Calculated properties

compound & case & functional & remark & zinc 2p core-level binding energy minus its mean value in the film without defects [eV] \\
\hline
melt-quenched amorphous InGaZnO4 (quench rate 3 K/ps) & Zn atom (with a share of the trapped electrons; neighbours O at 1.89 and 1.95 Å; nearest metal Ga at 2.34 Å; 2.74 Å from the defect) at interstitial H (charge -1; as a hydroxyl; nearest metals Ga at 2.4 Å, Zn at 2.5 Å, Ga at 2.5 Å, Zn at 2.7 Å and Zn at 2.8 Å) & LAK ΔSCF on r2SCAN geometries & not checked against measurements; a learned potential made the glass; it may ionize in a larger cell; metals trap two of the electrons, and in HSE06 such forms are almost never as stable as charge +1; includes a lasting rearrangement of the glass; without the cell's charged background, about 0.2 eV higher per unit of positive charge & -0.25 \\